First-principles data

Within r²SCAN-D4//rev-vdW-DF2, solid Nb(acac)(OMe)3Cl (8-formula-unit primitive cell of the Pbca molecular solid) (remark: the same calculation in rev-vdW-DF2 missed its lab check on differences between like compounds) is found to have an electronic sublimation energy (no vibrational corrections) of 116.9 kJ/mol, a sublimation enthalpy at 298 K from the static energy with a −2RT correction of 111.9 kJ/mol and a D4 London dispersion contribution to the sublimation energy (no vibrations) of 58.8 kJ/mol.

Within r²SCAN-D4//rev-vdW-DF2, solid C10H24Cl2GeN6 (SMILES CN(C)C(=[N][Ge]([Cl])([Cl])[N]=C(N(C)C)N(C)C)N(C)C) (molecular crystal, space group P21/c, 4 formula units per primitive cell) (remark: the same calculation in rev-vdW-DF2 missed its lab check on differences between like compounds) is found to have an electronic sublimation energy (no vibrational corrections) of 127.7 kJ/mol, a sublimation enthalpy at 298 K from the static energy with a −2RT correction of 122.8 kJ/mol and a D4 London dispersion contribution to the sublimation energy (no vibrations) of 73.2 kJ/mol.